First-principles data

SiO2(101) (α-cristobalite, single SiOH: 4.9 nm⁻²), surface O atom (bonded to Si, and to Hf of the adsorbate; 0.3 Å below the adsorbate-free surface's top heavy atom) beside the adsorbed product of the step O-HfCl3* + H2O2 → O-HfCl2(OOH)* + HCl (earlier: HfCl4 binds at O-H and loses Cl as HCl), coverage 0.61 per nm²; r²SCAN on r²SCAN+rVV10 geometries (remark: the product may have lower forms); atoms-in-molecules (AIM) charge on O in the ground state: -1.43 e; Bader charge on O in the core-hole state, including the charge of the hole: -0.82 e